Relaxed structures from a DFT study of these cases:
- a regular Si-Si bond with added OH near the interface of Si4O5N2 on Si(001)
- a regular Si-Si bond near the interface of Si4O5N2 on Si(001)

They can include metastable forms and reference structures, such as a clean host or a free molecule. Learned potentials proposed many of the starting structures, and made any amorphous part.

A periodic cell (H7N22O55Si154, charge -1), relaxed in r2SCAN:
238
Lattice="11.5491 0 0 0 11.5491 0 -0.5436 -0.5228 28.8671" pbc="T T T"
O 10.902 7.287 0.163
O 0.39 11.347 0.294
O 3.299 11.321 0.317
Si 10.295 11.412 0.495
Si 2.193 3.552 0.648
Si 9.29 3.838 0.578
O 5.144 6.019 0.59
Si 4.941 11.243 0.626
Si 4.565 7.529 0.652
Si 5.198 3.279 0.827
Si 9.458 7.443 1.003
Si 2.264 7.59 1.008
Si 1.841 11.349 1.115
Si 9.553 1.782 1.81
O 5.544 8.067 1.839
Si 5.463 5.233 2.038
Si 1.781 5.524 2.007
Si 9.543 9.577 1.958
Si 5.48 1.451 2.132
Si 1.83 1.824 2.226
Si 9.362 5.515 2.231
Si 5.524 9.659 2.289
Si 1.811 9.423 2.376
Si 7.575 1.719 3.264
Si 11.346 1.858 3.407
Si 7.377 5.608 3.418
Si 11.395 5.56 3.417
Si 7.607 9.654 3.39
Si 3.634 5.561 3.495
Si 11.331 9.457 3.511
Si 3.688 1.723 3.626
Si 3.678 9.568 3.741
Si 7.486 3.652 4.731
Si 7.488 7.612 4.705
Si 7.573 -0.064 4.821
Si 11.372 3.707 4.849
Si 11.348 7.498 4.805
Si 11.354 11.45 4.783
Si 3.684 3.69 4.904
Si 3.686 7.512 4.868
Si 3.633 11.451 5.053
Si 9.402 7.533 6.13
Si 5.649 -0.114 6.227
Si 9.469 -0.1 6.195
Si 1.735 3.69 6.23
Si 5.627 3.683 6.203
Si 9.41 3.71 6.151
Si 1.726 7.537 6.184
Si 5.627 7.559 6.179
Si 1.658 -0.107 6.256
Si 5.636 5.631 7.548
Si 9.415 5.633 7.536
Si 1.7 9.479 7.533
Si 5.606 9.482 7.547
Si 9.44 9.478 7.503
Si 1.714 1.794 7.611
Si 5.611 1.79 7.587
Si 9.449 1.811 7.562
Si 1.736 5.633 7.576
Si 3.669 1.774 8.921
Si 7.528 1.804 8.926
Si 3.688 5.642 8.917
Si 7.526 5.635 8.936
Si 11.348 5.641 8.928
Si 3.64 9.501 8.87
Si 7.533 9.485 8.896
Si 11.35 9.49 8.903
Si 11.355 1.8 8.958
Si 3.653 -0.153 10.27
Si -0.184 -0.146 10.298
Si 7.515 -0.132 10.253
Si -0.178 3.713 10.307
Si 3.677 3.695 10.274
Si 7.522 3.712 10.294
Si -0.177 7.595 10.279
Si 3.648 7.603 10.259
Si 7.524 7.574 10.273
Si 5.586 -0.141 11.61
Si 9.418 -0.118 11.626
Si 5.592 3.715 11.645
Si 9.442 3.693 11.645
Si 9.451 7.607 11.625
Si 5.578 7.654 11.605
Si 1.756 -0.159 11.671
Si 1.764 3.683 11.656
Si 1.74 7.571 11.673
Si 5.502 5.715 12.895
Si 9.527 5.653 12.91
Si 5.58 1.754 12.988
Si 9.425 1.77 13.029
Si 1.755 5.603 13.004
Si 9.393 9.538 12.998
Si 5.634 9.552 13.049
Si 1.743 1.761 13.051
Si 1.792 9.49 13.078
Si 7.515 5.796 14.043
Si -0.238 9.469 14.304
Si -0.211 1.698 14.401
Si 7.477 1.738 14.382
Si 3.699 1.776 14.398
Si -0.166 5.498 14.366
Si 3.661 5.698 14.394
Si 3.767 9.477 14.459
Si 7.544 9.626 14.498
Si 7.322 3.88 15.287
Si -0.074 7.522 15.55
Si 7.526 7.553 15.603
Si 3.66 3.724 15.71
Si -0.207 -0.236 15.765
Si 3.727 -0.119 15.789
Si -0.29 3.543 15.82
Si 3.686 7.578 15.885
Si 7.609 -0.018 16.055
Si 9.067 3.858 16.74
Si 5.612 4.456 16.803
Si 9.522 7.116 16.76
Si 1.674 8.5 16.827
Si 5.737 6.824 16.937
Si 1.731 -0.071 17.009
H 1.722 1.498 17.038
Si 1.735 3.938 17.045
O 1.764 5.569 17.166
Si 5.557 -0.054 17.302
N 9.331 5.435 17.385
Si 9.685 -0.052 17.462
O 8.296 2.768 17.784
H 1.341 6.07 17.877
O 5.35 10.093 18.208
O 6.033 3.946 18.35
O 1.3 7.845 18.346
N 5.641 1.326 18.443
N 9.779 7.625 18.422
O 10.236 1.099 18.539
O 6.278 6.966 18.498
O 9.495 10.22 18.459
Si 6.892 2.59 18.605
O 2.02 3.436 18.572
Si 9.718 5.997 18.929
Si 1.825 -0.117 19.376
Si 9.395 8.924 19.423
O 11.147 5.431 19.461
N 3.551 -0.136 19.623
O 3.411 8.637 19.621
Si 4.421 9.912 19.554
Si 4.536 1.28 19.81
Si 1.802 8.353 19.786
Si 7.143 7.042 19.863
Si 10.851 1.273 20.047
N 1.028 1.392 20.023
N 7.804 8.644 20.007
O 7.404 2.3 20.11
Si 1.913 2.923 20.088
N 8.494 5.899 20.108
N 1.201 9.964 20.171
N 3.476 2.453 20.643
O 1.374 7.045 20.748
O 7.578 -0.33 20.799
Si 0.45 5.651 20.829
O 10.361 8.996 20.784
O 5.419 9.686 20.811
O 10.543 -0.045 20.925
O 10.151 2.475 20.898
H 6.162 6.808 20.926
O 1.313 4.231 20.966
Si 7.022 9.721 21.058
Si 7.062 1.154 21.227
Si -0.134 10.179 21.223
N 5.388 1.109 21.357
Si 9.009 5.616 21.715
N 10.744 5.826 22.035
H 2.972 0.404 22.139
Si 3.903 1.534 22.104
O 8.618 4.13 22.224
Si 9.255 2.648 22.259
O 8.007 1.621 22.456
O 8.099 6.661 22.562
O 7.322 9.246 22.598
O 0.46 10.384 22.733
Si 7.23 7.793 23.308
O 5.638 7.411 23.367
O 10.179 2.43 23.562
O 3.95 2.011 23.667
H 1.267 4.722 23.739
Si 10.953 6.138 23.716
O 10.798 7.726 24.069
Si 0.982 10.889 24.202
H 7.066 4.374 24.328
N 0.855 5.444 24.316
O 3.221 8.081 24.34
O 2.497 -0.085 24.404
O 9.647 5.516 24.473
O 0.056 0.563 24.7
Si 4.703 7.501 24.684
Si 3.573 1.018 24.935
N 7.832 7.732 24.917
Si 10.468 1.671 24.954
N 0.868 9.471 25.149
N 7.104 4.937 25.166
Si 8.38 6.071 25.318
Si 10.895 8.738 25.339
O 4.904 0.245 25.436
O 4.594 6.015 25.371
O 9.782 9.906 25.424
Si 2.192 8.493 25.55
O 9.184 0.916 25.594
N 5.374 8.606 25.82
O 10.95 2.799 25.993
Si 1.345 5.539 25.968
Si 7.056 8.817 26.028
N 7.266 10.539 26.023
O 3.027 1.937 26.15
Si 5.727 5.132 26.163
O 1.808 7.067 26.222
Si 8.893 11.006 26.235
O 2.474 4.46 26.395
Si 5.93 -0.097 26.661
O 10.864 7.903 26.719
O 2.959 9.37 26.659
N 5.094 3.66 26.791
N 8.861 6.138 26.946
Si 3.4 3.278 27.018
N 0.004 5.253 27.017
Si 4.454 9.089 27.174
O 6.484 1.285 27.305
Si -0.402 3.617 27.362
O 6.286 6.022 27.413
Si 10.448 6.501 27.427
O 7.45 8.369 27.547
O 9.223 11.006 27.827
Si 6.08 2.744 27.926
Si 7.618 6.784 27.947
N 5.101 10.523 27.888
O 0.731 2.821 28.183
O 4.375 7.874 28.218
O 9.908 3.612 28.367
O 7.444 3.434 28.456
H 1.201 7.322 28.522
N 3.192 2.984 28.733

A periodic cell (H7N22O55Si154, net moment 1 μB), relaxed in r2SCAN:
238
Lattice="11.5491 0 0 0 11.5491 0 -0.5436 -0.5228 28.8671" pbc="T T T"
O 10.909 7.299 0.166
O 3.303 11.328 0.32
O 0.393 11.353 0.295
Si 10.299 11.422 0.493
Si 2.197 3.559 0.645
Si 9.295 3.85 0.582
O 5.151 6.027 0.591
Si 4.945 11.252 0.627
Si 4.57 7.536 0.654
Si 5.205 3.289 0.827
Si 9.463 7.45 1.005
Si 2.268 7.593 1.008
Si 1.844 11.354 1.114
Si 9.556 1.791 1.81
O 5.546 8.074 1.843
Si 5.469 5.241 2.039
Si 1.783 5.529 2.007
Si 9.544 9.585 1.955
Si 5.483 1.46 2.133
Si 1.833 1.831 2.224
Si 9.364 5.523 2.235
Si 5.527 9.665 2.289
Si 1.813 9.427 2.373
Si 7.579 1.725 3.262
Si 11.349 1.863 3.406
Si 7.379 5.614 3.422
Si 11.397 5.563 3.418
Si 7.61 9.659 3.388
Si 3.636 5.564 3.494
Si 11.332 9.461 3.507
Si 3.691 1.729 3.624
Si 3.679 9.571 3.738
Si 7.488 3.656 4.731
Si 7.49 7.618 4.704
Si 7.575 -0.06 4.817
Si 11.349 7.502 4.802
Si 11.356 11.453 4.779
Si 3.687 3.693 4.905
Si 11.372 3.709 4.851
Si 3.687 7.515 4.865
Si 3.633 11.455 5.048
Si 9.403 7.535 6.127
Si 5.649 -0.114 6.219
Si 9.47 -0.099 6.191
Si 1.737 3.69 6.23
Si 5.631 3.683 6.204
Si 9.409 3.709 6.154
Si 1.726 7.538 6.18
Si 5.628 7.561 6.176
Si 1.659 -0.106 6.25
Si 5.638 5.633 7.545
Si 9.413 5.635 7.534
Si 1.7 9.479 7.527
Si 5.606 9.484 7.541
Si 9.44 9.479 7.499
Si 1.714 1.792 7.607
Si 5.612 1.784 7.584
Si 9.447 1.806 7.563
Si 1.736 5.635 7.573
Si 3.669 1.769 8.916
Si 7.524 1.785 8.928
Si 3.688 5.642 8.912
Si 7.525 5.635 8.938
Si 11.347 5.641 8.922
Si 3.64 9.501 8.863
Si 7.53 9.483 8.89
Si 11.35 9.49 8.896
Si 11.355 1.794 8.954
Si -0.184 -0.152 10.296
Si 3.653 -0.157 10.267
Si 7.512 -0.151 10.267
Si -0.182 3.709 10.296
Si 3.676 3.691 10.263
Si 7.515 3.7 10.281
Si -0.183 7.596 10.271
Si 3.649 7.605 10.251
Si 7.519 7.58 10.272
Si 5.576 -0.16 11.62
Si 9.424 -0.142 11.634
Si 1.763 3.678 11.641
Si 5.588 3.7 11.635
Si 9.434 3.662 11.625
Si 9.449 7.608 11.621
Si 5.572 7.656 11.606
Si 1.758 -0.157 11.667
Si 1.738 7.576 11.657
Si 9.486 5.629 12.865
Si 5.506 5.705 12.875
Si 5.584 1.742 12.981
Si 9.427 1.75 13.027
Si 1.748 1.764 13.046
Si 1.742 5.608 12.976
Si 9.404 9.522 13.026
Si 1.791 9.488 13.071
Si 5.617 9.538 13.077
Si 7.504 5.789 14.042
Si -0.206 5.482 14.292
Si -0.208 9.493 14.333
Si -0.202 1.695 14.399
Si 7.479 1.732 14.377
Si 3.707 1.799 14.389
Si 3.655 5.704 14.357
Si 3.728 9.508 14.494
Si 7.54 9.636 14.507
Si 7.321 3.872 15.284
Si -0.2 7.478 15.482
Si 7.498 7.559 15.593
Si 3.667 3.762 15.705
Si -0.171 -0.224 15.815
Si 3.733 -0.078 15.826
Si 11.242 3.579 15.785
Si 3.74 7.563 15.869
Si 7.621 -0.005 16.059
Si 9.058 3.859 16.742
Si 5.625 4.448 16.815
Si 9.457 7.107 16.775
H 1.751 1.795 16.929
Si 1.629 7.309 16.891
Si 1.747 3.344 16.977
Si 5.758 6.808 16.961
Si 1.771 -0.252 17.055
Si 5.58 -0.032 17.321
N 9.302 5.434 17.398
O 1.627 5.741 17.439
Si 9.691 -0.036 17.48
O 8.307 2.765 17.784
H 0.953 5.589 18.124
O 1.264 8.196 18.213
O 5.366 10.115 18.215
O 6.051 3.959 18.361
N 9.765 7.633 18.421
O 10.25 1.119 18.544
N 5.655 1.349 18.451
O 6.289 6.977 18.511
O 9.482 10.235 18.466
Si 6.909 2.601 18.62
O 2.005 3.551 18.587
Si 9.695 6.005 18.939
Si 1.847 -0.052 19.399
O 11.147 5.444 19.439
Si 9.393 8.941 19.432
N 3.569 -0.096 19.626
O 3.404 8.677 19.582
Si 4.428 9.943 19.556
Si 1.784 8.459 19.716
Si 4.553 1.317 19.824
Si 7.142 7.058 19.89
N 1.037 1.451 20.009
N 7.806 8.658 20.023
Si 10.857 1.315 20.055
O 7.424 2.316 20.119
Si 1.93 2.985 20.095
N 8.491 5.91 20.124
N 1.205 10.044 20.183
N 3.49 2.497 20.642
O 1.347 7.108 20.608
O 7.575 -0.31 20.807
Si 0.453 5.704 20.813
O 10.379 9.034 20.773
O 5.417 9.702 20.814
O 10.547 0.003 20.938
O 10.16 2.522 20.896
H 6.15 6.822 20.939
O 1.332 4.297 20.965
Si 7.02 9.741 21.074
Si 7.074 1.177 21.243
Si -0.134 10.225 21.239
N 5.397 1.148 21.367
Si 9.018 5.644 21.734
N 10.759 5.875 22.023
H 2.968 0.453 22.13
Si 3.911 1.574 22.115
O 8.637 4.157 22.241
Si 9.272 2.675 22.27
O 8.025 1.645 22.463
O 8.104 6.699 22.555
O 7.32 9.272 22.61
O 0.455 10.416 22.745
Si 7.232 7.817 23.322
O 5.644 7.43 23.37
O 10.207 2.442 23.56
O 3.96 2.038 23.677
Si 10.968 6.168 23.718
H 1.242 4.71 23.755
O 10.813 7.754 24.069
Si 0.991 10.913 24.218
H 7.077 4.384 24.329
N 0.866 5.466 24.312
O 3.228 8.098 24.342
O 2.508 -0.064 24.395
O 9.652 5.543 24.453
O 0.072 0.588 24.723
Si 4.708 7.514 24.689
Si 3.581 1.035 24.942
N 7.841 7.749 24.922
Si 10.474 1.689 24.963
N 7.113 4.953 25.163
N 0.878 9.491 25.155
Si 8.389 6.086 25.319
Si 10.905 8.761 25.346
O 4.912 0.259 25.438
O 4.601 6.026 25.369
O 9.79 9.926 25.423
O 9.184 0.931 25.585
Si 2.201 8.51 25.553
N 5.382 8.617 25.825
O 10.937 2.826 25.998
Si 1.353 5.555 25.97
Si 7.063 8.83 26.037
N 7.272 10.552 26.025
O 3.03 1.951 26.155
Si 5.735 5.144 26.162
O 1.813 7.083 26.22
Si 8.897 11.024 26.235
O 2.482 4.474 26.393
Si 5.936 -0.084 26.665
O 10.87 7.92 26.721
O 2.968 9.386 26.662
N 5.102 3.673 26.791
N 8.872 6.15 26.945
Si 3.407 3.293 27.02
N 0.013 5.27 27.019
Si 4.461 9.101 27.179
O 6.492 1.297 27.307
Si -0.397 3.636 27.369
O 6.294 6.034 27.412
Si 10.457 6.517 27.431
O 7.46 8.38 27.553
O 9.23 11.027 27.826
Si 6.088 2.757 27.926
Si 7.626 6.792 27.948
N 5.108 10.534 27.892
O 0.739 2.83 28.178
O 4.38 7.885 28.221
O 9.923 3.637 28.386
O 7.454 3.445 28.452
H 1.206 7.325 28.521
N 3.198 2.996 28.734

A periodic cell (H7N22O55Si154, charge -1), relaxed in r2SCAN:
238
Lattice="11.5491 0 0 0 11.5491 0 -0.5436 -0.5228 28.8671" pbc="T T T"
O 10.902 7.303 0.169
O 3.299 11.33 0.318
O 0.388 11.355 0.292
Si 10.293 11.425 0.492
Si 2.192 3.559 0.637
Si 9.29 3.852 0.586
O 5.142 6.029 0.59
Si 4.941 11.254 0.624
Si 4.564 7.54 0.652
Si 5.2 3.29 0.825
Si 9.456 7.456 1.007
Si 2.264 7.598 1.009
Si 1.839 11.357 1.113
Si 9.552 1.793 1.811
O 5.545 8.078 1.838
Si 5.462 5.243 2.038
Si 1.778 5.531 2.003
Si 9.54 9.59 1.958
Si 5.48 1.462 2.131
Si 1.828 1.834 2.221
Si 9.357 5.528 2.236
Si 5.524 9.669 2.288
Si 1.81 9.432 2.376
Si 7.575 1.729 3.263
Si 11.347 1.866 3.406
Si 7.372 5.618 3.423
Si 11.393 5.567 3.416
Si 7.606 9.664 3.391
Si 3.631 5.568 3.494
Si 11.329 9.466 3.51
Si 3.687 1.733 3.621
Si 3.678 9.576 3.739
Si 7.485 3.66 4.733
Si 7.487 7.622 4.707
Si 7.573 -0.054 4.821
Si 11.371 3.714 4.849
Si 11.348 7.506 4.804
Si 11.354 11.459 4.782
Si 3.684 3.697 4.903
Si 3.686 7.519 4.867
Si 3.632 -0.088 5.049
Si 9.402 7.54 6.13
Si 5.647 -0.105 6.224
Si 9.469 -0.092 6.194
Si 1.735 3.695 6.23
Si 5.626 3.688 6.205
Si 9.41 3.714 6.153
Si 1.725 7.544 6.183
Si 5.626 7.566 6.181
Si 1.658 -0.1 6.254
Si 5.636 5.636 7.549
Si 9.415 5.638 7.536
Si 1.701 9.486 7.532
Si 5.605 9.491 7.545
Si 9.44 9.485 7.502
Si 1.714 1.799 7.611
Si 5.61 1.794 7.589
Si 9.449 1.815 7.566
Si 1.736 5.638 7.575
Si 3.667 1.778 8.923
Si 7.525 1.798 8.929
Si 3.687 5.648 8.917
Si 7.527 5.634 8.939
Si 11.349 5.646 8.927
Si 3.64 9.51 8.868
Si 7.531 9.49 8.894
Si 11.35 9.498 8.901
Si 11.357 1.803 8.96
Si -0.18 -0.143 10.303
Si 3.653 -0.148 10.274
Si 7.515 -0.136 10.264
Si -0.176 3.718 10.306
Si 3.676 3.7 10.273
Si 7.522 3.706 10.295
Si -0.18 7.602 10.274
Si 3.647 7.612 10.256
Si 7.52 7.579 10.268
Si 5.583 -0.149 11.619
Si 9.423 -0.13 11.633
Si 5.59 3.704 11.644
Si 9.444 3.667 11.644
Si 9.447 7.607 11.616
Si 5.576 7.658 11.602
Si 1.76 -0.148 11.679
Si 1.766 3.694 11.659
Si 1.739 7.593 11.667
Si 9.502 5.64 12.879
Si 5.503 5.712 12.88
Si 5.582 1.746 12.994
Si 9.448 1.749 13.047
Si 1.75 5.63 12.993
Si 9.398 9.524 13.007
Si 1.755 1.777 13.057
Si 1.79 9.5 13.089
Si 5.62 9.543 13.063
Si 7.508 5.792 14.038
Si -0.193 5.521 14.323
Si -0.232 9.528 14.324
Si -0.18 1.696 14.431
Si 7.485 1.735 14.38
Si 3.707 1.807 14.411
Si 3.663 5.739 14.377
Si 3.749 9.548 14.492
Si 7.54 9.635 14.493
Si 7.329 3.879 15.286
Si -0.182 7.535 15.499
Si 7.507 7.559 15.588
Si 3.655 3.784 15.701
Si -0.1 -0.231 15.841
Si -0.284 3.599 15.789
Si 3.666 -0.064 15.854
Si 3.749 7.62 15.874
Si 7.619 -0.014 16.05
Si 9.074 3.865 16.741
Si 5.619 4.455 16.807
Si 9.471 7.113 16.772
Si 5.756 6.817 16.947
Si 1.648 7.435 16.92
H 1.784 1.825 16.986
Si 1.759 3.318 16.987
Si 1.798 10.705 17.027
Si 5.556 -0.045 17.295
O 1.694 5.791 17.292
N 9.327 5.437 17.401
Si 9.709 -0.046 17.451
O 8.3 2.775 17.775
H 1.152 5.605 18.071
O 5.365 10.096 18.198
N 5.654 1.336 18.436
O 6.04 3.953 18.352
N 9.754 7.639 18.419
O 1.184 7.98 18.393
O 10.219 1.125 18.522
O 6.3 6.971 18.5
O 9.49 10.238 18.458
Si 6.9 2.595 18.603
O 1.979 3.643 18.596
Si 9.725 6.014 18.94
Si 1.836 -0.122 19.302
Si 9.397 8.948 19.426
O 11.172 5.474 19.465
Si 4.418 9.924 19.534
N 3.561 -0.116 19.599
O 3.405 8.645 19.594
Si 4.54 1.294 19.797
Si 1.794 8.404 19.809
N 1.043 1.433 19.922
Si 7.156 7.054 19.873
Si 10.868 1.308 20.012
N 7.809 8.657 20.016
O 7.416 2.312 20.107
Si 1.917 2.972 20.064
N 8.507 5.91 20.121
N 1.231 10.008 20.233
N 3.48 2.482 20.613
O 7.571 -0.319 20.804
Si 0.468 5.682 20.848
O 1.392 7.074 20.767
O 10.37 9.037 20.778
O 5.411 9.694 20.798
O 10.566 0.001 20.908
O 10.172 2.507 20.88
H 6.169 6.815 20.928
O 1.316 4.254 20.994
Si 7.011 9.732 21.059
Si 7.064 1.169 21.225
Si -0.128 10.222 21.236
N 5.387 1.134 21.349
Si 9.019 5.628 21.728
N 10.751 5.852 22.042
H 2.951 0.444 22.115
Si 3.896 1.563 22.084
Si 9.276 2.655 22.246
O 8.639 4.139 22.233
O 8.023 1.633 22.445
O 8.099 6.67 22.569
O 7.308 9.256 22.599
O 0.41 10.431 22.766
Si 7.227 7.803 23.31
O 5.637 7.416 23.37
O 10.204 2.419 23.547
O 3.95 2.029 23.652
H 1.282 4.75 23.74
Si 10.959 6.156 23.725
O 10.801 7.743 24.079
Si 0.977 10.917 24.222
H 7.074 4.383 24.334
N 0.86 5.461 24.323
O 3.22 8.093 24.344
O 2.499 -0.067 24.394
O 9.652 5.531 24.477
Si 4.701 7.511 24.687
O 0.073 0.592 24.761
Si 3.575 1.037 24.922
N 7.832 7.746 24.918
Si 10.464 1.69 24.96
N 7.108 4.952 25.169
N 0.871 9.49 25.158
Si 8.383 6.086 25.32
Si 10.898 8.758 25.346
O 4.904 0.263 25.431
O 4.595 6.027 25.375
O 9.782 9.923 25.426
O 9.173 0.931 25.583
Si 2.194 8.51 25.553
N 5.375 8.618 25.821
O 10.907 2.837 25.996
Si 1.349 5.558 25.975
Si 7.056 8.83 26.029
N 7.264 10.553 26.021
O 3.029 1.958 26.138
Si 5.731 5.146 26.165
O 1.811 7.085 26.23
Si 8.889 11.024 26.232
O 2.479 4.48 26.402
Si 5.927 -0.082 26.657
O 10.864 7.926 26.729
O 2.962 9.388 26.66
N 5.098 3.674 26.792
N 8.864 6.155 26.949
Si 3.403 3.292 27.014
N 0.007 5.274 27.023
Si 4.456 9.102 27.174
O 6.484 1.297 27.303
Si -0.407 3.64 27.366
O 6.288 6.035 27.416
Si 10.451 6.522 27.433
O 7.45 8.384 27.549
O 9.222 11.028 27.825
Si 6.084 2.757 27.925
Si 7.619 6.799 27.949
N 5.102 10.537 27.887
O 0.734 2.832 28.167
O 4.375 7.887 28.219
O 7.453 3.441 28.449
O 9.923 3.644 28.396
H 1.201 7.333 28.524
N 3.194 2.99 28.729

A periodic cell (H7N22O55Si154, net moment 1 μB), relaxed in r2SCAN:
238
Lattice="11.5491 0 0 0 11.5491 0 -0.5436 -0.5228 28.8671" pbc="T T T"
O 10.915 7.287 0.161
O 0.403 11.339 0.284
O 3.308 11.315 0.311
Si 10.309 11.409 0.494
Si 9.301 3.834 0.576
O 5.159 6.013 0.585
Si 4.575 7.521 0.648
Si 4.949 11.241 0.627
Si 2.203 3.548 0.652
Si 5.208 3.275 0.828
Si 9.47 7.438 1.006
Si 2.275 7.578 1.006
Si 1.85 11.341 1.11
Si 9.561 1.776 1.805
O 5.557 8.063 1.83
Si 5.476 5.228 2.035
Si 1.789 5.516 2.011
Si 9.55 9.573 1.953
Si 5.488 1.446 2.131
Si 1.837 1.816 2.223
Si 9.372 5.507 2.23
Si 5.534 9.652 2.285
Si 1.819 9.413 2.369
Si 7.585 1.712 3.256
Si 11.354 1.848 3.403
Si 7.386 5.6 3.417
Si 11.401 5.551 3.419
Si 7.616 9.645 3.384
Si 3.644 5.551 3.494
Si 11.338 9.446 3.504
Si 3.696 1.716 3.622
Si 3.686 9.556 3.733
Si 7.49 3.642 4.728
Si 7.495 7.604 4.702
Si 7.581 -0.073 4.814
Si 11.373 3.695 4.849
Si 11.351 7.489 4.804
Si 11.36 11.438 4.776
Si 3.692 3.679 4.904
Si 3.691 7.502 4.866
Si 3.638 11.439 5.044
Si 9.404 7.523 6.129
Si 1.739 3.677 6.227
Si 5.636 3.67 6.204
Si 9.409 3.695 6.152
Si 1.729 7.526 6.179
Si 5.633 7.548 6.175
Si 1.663 11.426 6.247
Si 5.654 11.42 6.215
Si 9.475 11.434 6.186
Si 5.639 5.62 7.542
Si 9.413 5.622 7.531
Si 1.702 9.466 7.528
Si 5.609 9.473 7.54
Si 9.438 9.469 7.498
Si 1.715 1.777 7.601
Si 5.615 1.767 7.58
Si 9.447 1.79 7.556
Si 1.736 5.621 7.569
Si 3.67 1.753 8.91
Si 7.526 1.765 8.926
Si 11.354 1.78 8.947
Si 3.689 5.629 8.909
Si 7.525 5.625 8.939
Si 11.346 5.626 8.919
Si 3.642 9.488 8.864
Si 7.531 9.477 8.895
Si 11.349 9.48 8.895
Si 3.651 7.589 10.25
Si -0.19 -0.162 10.296
Si 3.651 -0.168 10.268
Si 7.505 -0.161 10.284
Si -0.183 3.695 10.29
Si 3.676 3.675 10.254
Si 7.512 3.681 10.273
Si -0.185 7.582 10.265
Si 7.521 7.574 10.274
Si 5.56 -0.161 11.637
Si 9.426 -0.151 11.643
Si 9.429 3.648 11.615
Si 1.762 3.658 11.628
Si 5.586 3.687 11.623
Si 1.738 7.559 11.642
Si 9.452 7.601 11.621
Si 5.573 7.656 11.602
Si 1.754 -0.168 11.663
Si 9.478 5.613 12.853
Si 5.52 5.694 12.85
Si 9.411 1.748 13.03
Si 1.739 1.751 13.046
Si 5.561 1.75 12.998
Si 1.745 5.59 12.957
Si 9.404 9.511 13.037
Si 1.789 9.47 13.056
Si 5.612 9.531 13.089
Si 7.501 5.777 14.044
Si -0.206 5.441 14.27
Si 3.672 5.681 14.325
Si -0.194 9.468 14.335
Si -0.211 1.671 14.398
Si 7.466 1.727 14.385
Si 3.674 1.789 14.415
Si 3.705 9.486 14.499
Si 7.537 9.632 14.518
Si 7.31 3.862 15.29
Si -0.217 7.435 15.46
Si 7.489 7.553 15.589
Si 3.667 3.78 15.721
Si -0.206 -0.244 15.811
Si 3.728 -0.097 15.829
Si 11.229 3.548 15.794
Si 3.759 7.514 15.856
Si 7.614 -0.013 16.061
Si 9.046 3.853 16.748
Si 5.627 4.452 16.827
Si 9.444 7.103 16.766
Si 1.634 7.3 16.824
Si 1.73 0.145 17.039
H 1.683 1.654 17.002
Si 1.711 3.937 17.014
Si 5.767 6.792 16.97
Si 5.58 -0.037 17.319
N 9.301 5.429 17.401
Si 9.672 -0.035 17.484
O 1.487 5.663 17.495
O 8.309 2.763 17.802
H 0.776 5.658 18.202
O 1.308 8.14 18.181
O 5.368 10.112 18.221
O 6.047 3.951 18.373
N 9.763 7.637 18.412
O 10.256 1.113 18.549
N 5.653 1.341 18.454
O 2.013 3.477 18.547
O 6.293 6.976 18.522
O 9.473 10.24 18.479
Si 6.905 2.594 18.626
Si 9.687 6.013 18.933
Si 1.845 -0.047 19.4
O 11.173 5.475 19.409
Si 9.387 8.939 19.431
N 3.564 -0.104 19.63
O 3.41 8.675 19.569
Si 4.436 9.941 19.561
Si 1.796 8.45 19.695
Si 4.553 1.31 19.823
Si 7.144 7.053 19.9
N 1.033 1.448 20.03
N 7.806 8.653 20.033
Si 10.851 1.307 20.064
O 7.417 2.309 20.127
Si 1.931 2.97 20.084
N 8.5 5.907 20.127
N 1.193 10.03 20.132
N 3.49 2.495 20.631
O 1.357 7.106 20.592
O 7.572 -0.314 20.816
Si 0.459 5.709 20.814
O 10.386 9.017 20.766
O 5.416 9.695 20.822
O 10.552 -0.012 20.942
O 10.152 2.512 20.902
O 1.336 4.3 20.924
H 6.155 6.807 20.949
Si 7.021 9.736 21.085
Si -0.126 10.209 21.224
Si 7.067 1.172 21.252
N 5.389 1.14 21.369
Si 9.021 5.641 21.738
N 10.766 5.865 22.015
H 2.95 0.463 22.123
Si 3.904 1.573 22.115
O 8.634 4.154 22.238
Si 9.264 2.67 22.279
O 8.016 1.643 22.472
O 8.112 6.705 22.547
O 7.321 9.27 22.619
O 0.498 10.39 22.715
Si 7.236 7.812 23.328
O 5.651 7.419 23.366
O 10.201 2.444 23.564
O 3.959 2.033 23.674
Si 10.973 6.158 23.718
H 1.193 4.646 23.779
O 10.824 7.743 24.06
Si 1.005 10.898 24.2
H 7.081 4.37 24.328
N 0.871 5.45 24.304
O 3.235 8.087 24.333
O 2.518 -0.073 24.387
O 9.649 5.535 24.439
O 0.071 0.571 24.676
Si 4.714 7.503 24.688
Si 3.587 1.026 24.943
N 7.847 7.74 24.923
Si 10.485 1.675 24.959
N 0.884 9.481 25.141
N 7.115 4.944 25.159
Si 8.391 6.075 25.319
Si 10.911 8.751 25.342
O 4.92 0.252 25.432
O 4.606 6.015 25.365
O 9.796 9.915 25.416
Si 2.207 8.499 25.544
O 9.198 0.919 25.586
N 5.387 8.607 25.822
O 10.972 2.804 25.989
Si 1.357 5.541 25.967
Si 7.067 8.821 26.04
N 7.278 10.542 26.022
O 3.033 1.939 26.153
Si 5.738 5.132 26.162
O 1.813 7.071 26.203
Si 8.904 11.011 26.236
O 2.485 4.46 26.386
Si 5.941 -0.094 26.664
O 10.877 7.906 26.712
O 2.971 9.375 26.652
N 5.105 3.661 26.788
N 8.878 6.139 26.941
Si 3.41 3.282 27.022
N 0.016 5.255 27.012
Si 4.463 9.09 27.176
O 6.498 1.288 27.302
Si -0.388 3.619 27.366
O 6.301 6.026 27.406
Si 10.464 6.504 27.428
O 7.466 8.368 27.552
O 9.238 11.009 27.823
Si 6.09 2.745 27.928
Si 7.633 6.78 27.949
N 5.111 10.524 27.886
O 0.745 2.822 28.182
O 4.378 7.868 28.21
O 9.917 3.61 28.36
O 7.454 3.438 28.452
H 1.214 7.307 28.519
N 3.202 2.986 28.733
